Crystal; Symmetry; Case; Functional; Density of states within about 0.4 eV of the Fermi energy [states/eV per atom]
Ti8C5; R-3m; Al substituting for Ti (3-fold site), 1 in 16; GGA-PBEsol; 0.482